First-principles data

When a neutral carbon antisite on the silicon site (site 2 of 2) in trigonal SnSi5C6 [P31m, trigonal] (36-atom cell, from the pure elements) is calculated with GGA-PBE (remark: doubtful: it includes the strain energy of another functional's geometry), the formation energy is 3.01 eV.
We ran GGA-PBE on a neutral native tantalum interstitial in tetragonal TaTiSr2O6 [P4/mmm, tetragonal] (30-atom cell, from the pure elements) and found that its formation energy is 8.12 eV.
When the neutral platinum vacancy (next to 8 Pt and 4 Ru) in tetragonal Pt4Ru [I4/mmm, tetragonal] (25-atom cell, Pt-rich) is calculated with PW91 (remark: doubtful: it includes the strain energy of another functional's geometry), the formation energy is 1.61 eV.
We ran r2SCAN+SOC on a neutral Si-on-W antisite (next to 2 Ge and 8 Si) in W4Ge3Si5 [Amm2] (24-atom cell, from the pure elements) (remark: doubtful: it includes the strain energy of another functional's geometry) and found that its formation energy is 4.74 eV.
When a neutral Pb vacancy (next to 6 S) in Pb4S2SeTe [R3m] (32-atom cell, from the pure elements) is calculated with GGA-PBE, the formation energy is 2.23 eV.
We ran MS2 on a neutral lithium interstitial in wurtzite gallium phosphide (36-atom cell, Ga-rich) (remark: doubtful: it includes the strain energy of another functional's geometry) and found that its formation energy is 0.71 eV.
We ran WC on a neutral Ge vacancy in Ni2ZnGe [Fm-3m] (32-atom cell, from the pure elements) (remark: doubtful: it includes the strain energy of another functional's geometry) and found that its formation energy is 2.02 eV.
When the neutral oxygen vacancy (4-fold site) in m-hafnium oxide (24-atom cell, Hf-rich) is calculated with rVV10 (remark: doubtful: it includes the strain energy of another functional's geometry), the formation energy is 1.04 eV.
We ran DFT-LDA on a neutral native zinc interstitial in orthorhombic lithium zinc antimonide [Cmc21, orthorhombic] (24-atom cell, from the pure elements) and found that its formation energy is 1.75 eV.
We ran MS2 on a neutral Mo vacancy in TaWMoN3 [R3] (24-atom cell, from the pure elements) (remark: doubtful: it includes the strain energy of another functional's geometry) and found that its formation energy is -1.28 eV.
We ran PBE+D3(BJ) on the neutral titanium vacancy in trigonal PtTiSe4 [P-3m1, trigonal] (24-atom cell, from the pure elements) and found that its formation energy is 5.11 eV.
When a neutral Cu interstitial in 1T-TiSe2 [P-3m1] (27-atom cell, from the pure elements) is calculated with DFT-LDA (remark: doubtful: it includes the strain energy of another functional's geometry), the formation energy is -0.14 eV.
When the neutral sulfur vacancy (next to 3 V) in hexagonal VMoS4 [P-6m2, hexagonal] (24-atom cell, from the pure elements) is calculated with PBE+D3(BJ), the formation energy is 2.05 eV.
When a neutral cobalt antisite on the nickel site in tetragonal NiCoSi4 [P4/mmm, tetragonal] (24-atom cell, from the pure elements) is calculated with GGA-PBE, the formation energy is -0.25 eV.
We ran GGA-PBE on a neutral P interstitial in Ga3AlP2As2 [R3m] (32-atom cell, from the pure elements) and found that its formation energy is 3.18 eV.
We ran GGA-PBE on the neutral iridium vacancy in orthorhombic IrRhO4 [Cmmm, orthorhombic] (24-atom cell, from the pure elements) and found that its formation energy is 4.10 eV.
When a neutral silver antisite on the tin site in tetragonal SnNiAg2 [P4/nmm, tetragonal] (32-atom cell, from the pure elements) is calculated with r²SCAN (remark: doubtful), the formation energy is 0.45 eV.
We ran PET-OMat-S (machine-learned potential) on the neutral carbon vacancy in rhombohedral LuLaCO [R3m, rhombohedral] (28-atom cell, from the pure elements) and found that its formation energy is 0.43 eV.
When the neutral nitrogen vacancy (site 1 of 6) in monoclinic ordered In0.5Al0.5N [Cm, monoclinic] (36-atom cell, from the pure elements) is calculated with MACE-MPA-0 (machine-learned potential), the formation energy is 1.35 eV.
We ran MACE-MPA-0 (machine-learned potential) on a neutral Si vacancy in MoGeSi [I4mm] (27-atom cell, from the pure elements) and found that its formation energy is 1.30 eV.
When a neutral tin antisite on the silicon site (site 2 of 2) in monoclinic Sn3GeSi2N8 [Pm, monoclinic] (28-atom cell, from the pure elements) is calculated with GGA-PBE (remark: doubtful: it includes the strain energy of another functional's geometry), the formation energy is 3.74 eV.
We ran SevenNet-0 (machine-learned potential) on a neutral W vacancy (site 4 of 4) in WGeSi [Pm] (24-atom cell, from the pure elements) and found that its formation energy is 1.26 eV.
We ran PET-MAD-S 1.6 (machine-learned potential) on a neutral sulfur antisite on the phosphorus site in orthorhombic NbPS [Immm, orthorhombic] (30-atom cell, from the pure elements) and found that its formation energy is 0.06 eV.
When a neutral Si vacancy (site 1 of 2) in ScSi2TaO8 [I-4m2] (36-atom cell, from the pure elements) is calculated with GGA-PBE, the formation energy is 11.53 eV.
We ran r2SCAN+SOC on a neutral fluorine interstitial in trigonal Ga4CaBaP4 [P-3m1, trigonal] (30-atom cell, from the pure elements) (remark: doubtful: it includes the strain energy of another functional's geometry) and found that its formation energy is -3.66 eV.
We ran DFT-LDA on the neutral carbon vacancy (site 1 of 2) in rhombohedral tungsten carbide [R3m, rhombohedral] (28-atom cell, C-rich) (remark: doubtful: it includes the strain energy of another functional's geometry) and found that its formation energy is 0.33 eV.
We ran vdW-DF2 on the neutral nickel vacancy in cubic nickel oxide [Fm-3m, cubic] (32-atom cell, O-rich) (remark: doubtful: it includes the strain energy of another functional's geometry) and found that its formation energy is -4.88 eV.
We ran SevenNet-l3i5 (machine-learned potential) on a neutral Zr-on-Hf antisite (site 2 of 2) in Hf3ZrO8 [I-42m] (24-atom cell, from the pure elements) and found that its formation energy is 0.61 eV.
We ran r²SCAN on a neutral Ag-on-Ge antisite (next to 3 Ag and 6 Sc) in ScAgGe [P31m] (27-atom cell, from the pure elements) and found that its formation energy is 2.26 eV.
We ran SevenNet-l3i5 (machine-learned potential) on a neutral indium antisite on the aluminum site in orthorhombic AlIn2N3 [Cmc21, orthorhombic] (36-atom cell, from the pure elements) and found that its formation energy is 3.34 eV.
We ran GGA-PBE on a neutral B interstitial in TaP2 [I4/mmm] (27-atom cell, P-rich) and found that its formation energy is 2.83 eV.
When the neutral indium vacancy in tetragonal InCuAu2 [P4/mmm, tetragonal] (under +1% of biaxial strain in the (001) plane, 32-atom cell, from the pure elements) is calculated with GGA-PBE, the formation energy is 0.64 eV.